| formula | space group | system | method | remark | result |
|---|---|---|---|---|---|
| rutile RuO$_{2}$ | - | at 300 K | r²SCAN | - | phononic part of the thermal conductivity for heat flow along the crystallographic a axis 43 W/m·K; κ$_{lat}$ (b axis) 43 W/m·K; κ$_{L}$ along c 81 W/m·K |
| SrCrIrO6 | P312 | - | r2SCAN+U and HSE06 | - | largest ω$_{LO}$ among the polar modes 681 cm^-1 |
| alpha-Mg$_{3}$N$_{2}$ | - | - | r²SCAN | - | temperature derivative of the conduction band minimum energy at room temperature without thermal expansion -0.15 meV/K; zero-point renormalization of the conduction band minimum at fixed lattice parameters -89 meV; CBM renormalization at room temperature without thermal expansion -110 meV |
| CdSnP$_{2}$ chalcopyrite | - | - | r2SCAN and r2SCAN+rVV10 | - | largest electro-optic tensor element r$_{ij}$ 4.64 pm/V; largest EO figure of merit n³r 160 pm/V; highest n³r normalized by the relative permittivity in the field direction 12.1 pm/V |
| orthorhombic ordered Mg$_{0.5}$Hg$_{0.5}$Te | Pmn2$_{1}$ | mobile electrons | r2SCAN with spin–orbit coupling | - | Seebeck coefficient at room temperature and a carrier concentration of 1e+18 cm⁻³ -217 μV K⁻¹; Seebeck coefficient at room temperature and a carrier concentration of 1e+19 cm⁻³ -75 μV K⁻¹; Seebeck coefficient at room temperature and a carrier concentration of 1e+20 cm⁻³ -23 μV K⁻¹ |
| monoclinic ordered AgGaTe$_{0.5}$Se$_{1.5}$ | C2 | - | r2SCAN with spin–orbit coupling | The undoped crystal's own electrons and holes change the coefficient by 10 μV/K or more up to 10¹⁸ per cm³ at 900 K, and the second set's often at heavier doping and lower temperature too. Those values hang on the gap, and on giving electrons and holes the same relaxation time. r2SCAN usually makes a gap too narrow. HSE06 gives these bands a gap of 1.29 eV | intrinsic conductivity per unit relaxation time (σ/τ) along the best-conducting principal axis at T = 600 K 0.0017 ×10¹⁸ per Ω m s; intrinsic conductivity per unit relaxation time (σ/τ) along the best-conducting principal axis at T = 900 K 0.043 ×10¹⁸ per Ω m s; undoped σ/τ along the second-best conducting axis at 600 K 0.0015 ×10¹⁸ per Ω m s; undoped σ/τ along the second-best conducting axis at 900 K 0.040 ×10¹⁸ per Ω m s; undoped σ/τ along the least conducting axis at 600 K 0.0014 ×10¹⁸ per Ω m s; undoped σ/τ along the least conducting axis at 900 K 0.037 ×10¹⁸ per Ω m s |
| gillespite-type BaCrSi$_{4}$O$_{10}$ | - | - | r2SCAN+U | - | mean on-site interatomic force constant (IFC) for Ba 92 N/m; mean on-site interatomic force constant (IFC) for Cr 251 N/m; mean on-site interatomic force constant (IFC) for Si 774 N/m; mean on-site interatomic force constant (IFC) for O 365 N/m |
| Tl2CO3 | C2/m | electrons | HSE06 with spin–orbit coupling | - | maximum PF/τ at room temperature 7.0 ×10¹⁰ W/(m K² s); maximum PF/τ at 600 K 21 ×10¹⁰ W/(m K² s); maximum PF/τ at 900 K 37 ×10¹⁰ W/(m K² s) |
| Na2BaSi2O6 | P21 | holes | HSE06 with spin–orbit coupling | - | Seebeck coefficient at room temperature and a carrier concentration of 1e+18 cm⁻³ 686 μV K⁻¹; Seebeck coefficient at room temperature and a carrier concentration of 1e+19 cm⁻³ 488 μV K⁻¹; Seebeck coefficient at room temperature and a carrier concentration of 1e+20 cm⁻³ 290 μV K⁻¹; Seebeck coefficient at room temperature and a carrier concentration of 1e+21 cm⁻³ 101 μV K⁻¹ |
| orthorhombic CaRh$_{2}$O$_{4}$ | Pnma | mobile electrons | r2SCAN with spin–orbit coupling | The undoped crystal's own electrons and holes change the coefficient by 10 μV/K or more up to 10¹⁸ per cm³ at 900 K, and the second set's often at heavier doping and lower temperature too. Those values hang on the gap, and on giving electrons and holes the same relaxation time. r2SCAN usually makes a gap too narrow. HSE06 gives these bands a gap of 2.76 eV | maximum power factor per unit relaxation time (PF/τ) for Seebeck magnitudes ≥ 100 μV/K at room temperature 4.6 ×10¹⁰ W/(m K² s) |
| monoclinic La$_{3}$Ni$_{4}$Ga$_{2}$ | C2/m | - | r²SCAN | - | superconducting gap Δ 0.47 meV; superconducting gap spread 42 %; London penetration depth λ$_{L}$ 90 nm; coherence length in the superconducting state 70 nm; electronic heat capacity coefficient renormalised by electron-phonon coupling 31 mJ/(K² mol of formula units); total DOS at the Fermi level (both spins) 0.85 per eV per atom |
| MgPtTeO6 | P-31c | - | r²SCAN | - | rms thermal displacement of O atoms parallel to c at 298 K 0.077 angstrom; rms displacement of O perpendicular to c at 298 K 0.070 angstrom |
| triclinic Sr$_{3}$P$_{4}$O$_{13}$ | P$\bar{1}$ | - | r²SCAN | - | average phonon frequency of the Sr atoms 128 cm^-1; average phonon frequency of the P atoms 640 cm^-1; average phonon frequency of the O atoms 511 cm^-1 |
| orthorhombic SrPd | Cmcm | - | r2SCAN with spin–orbit coupling | The undoped crystal's own electrons and holes change the coefficient by 10 μV/K or more up to 10²¹ per cm³ at 300 K, up to 10²¹ at 600 K and up to 10²¹ at 900 K, and the second set's often at heavier doping and lower temperature too. Those values, of which some even have their sign reversed, hang on the overlap, and on giving electrons and holes the same relaxation time | thermoelectric power of the undoped crystal at room temperature with density-of-states scattering -44 μV K⁻¹; thermoelectric power of the undoped crystal at 600 K with density-of-states scattering -60 μV K⁻¹; thermoelectric power of the undoped crystal at 900 K with density-of-states scattering -63 μV K⁻¹ |
| monoclinic TlSbF$_{4}$ | P2$_{1}$/c | - | r²SCAN | - | c$_{V}$(298 K) 0.336 J g⁻¹ K⁻¹ |
| CaY2Si2S8 | Cc | - | r²SCAN | - | Si rms displacement from equilibrium along a, ⟨u_a²⟩^(1/2), at 298 K 0.110 angstrom; rms displacement of Si along the b axis at 298 K 0.107 angstrom; rms thermal displacement of Si atoms parallel to c at 298 K 0.108 angstrom; S rms displacement from equilibrium along a, ⟨u_a²⟩^(1/2), at 298 K 0.121 angstrom; rms displacement of S along the b axis at 298 K 0.120 angstrom; rms thermal displacement of S atoms parallel to c at 298 K 0.122 angstrom |
| hexagonal LiZnSb | P6$_{3}$mc | - | r²SCAN | signs depend on the cell's orientation | r33 (ionic) -0.24 pm/V; r13 (ionic) -2.04 pm/V; r51 (ionic) -0.55 pm/V |
| Heusler Co2MnSi | Fm-3m | - | r²SCAN | without LO-TO splitting | ω$_{max}$(Γ) 327 cm^-1 |
| monoclinic In$_{4}$P$_{6}$N$_{12}$S | Cm | - | r²SCAN | - | low-frequency dielectric constant 14.2 |
| rhombohedral PbNiF$_{6}$ | R$\bar{3}$ | - | r2SCAN+U | - | vibrational free energy at 50 K 49 meV per atom; vibrational free energy at 100 K 46 meV per atom; vibrational free energy at 200 K 32 meV per atom; vibrational free energy at 298 K 10 meV per atom; vibrational free energy at 600 K -98 meV per atom; vibrational free energy at 1000 K -300 meV per atom |
| triclinic K$_{6}$CuSi$_{2}$O$_{8}$ | P$\bar{1}$ | - | r²SCAN | - | K root mean square displacement (1D RMSD) at 298 K 0.134 angstrom; Cu root mean square displacement (1D RMSD) at 298 K 0.095 angstrom; Si root mean square displacement (1D RMSD) at 298 K 0.091 angstrom; O root mean square displacement (1D RMSD) at 298 K 0.117 angstrom |
| 3R-MoTe2 | R3m | - | r²SCAN | - | powder d$_{eff}$ 26.7 pm/V; largest nonlinear optical coefficient d with fundamental and second harmonic polarised in the same direction 50.3 pm/V; Miller's delta 0.009 pm/V |
| triclinic VP$_{2}$S$_{6}$ | P1 | - | r2SCAN+rVV10 | - | mean on-site interatomic force constant (IFC) for V 167 N/m; mean on-site interatomic force constant (IFC) for P 365 N/m; mean on-site interatomic force constant (IFC) for S 150 N/m |
| Cs2NaHoCl6 | Fm-3m | - | r2SCAN+rVV10 and r2SCAN | - | Fröhlich coupling constant α for electrons 7.14; Fröhlich α (holes) 9.58; average LO phonon energy 21 meV |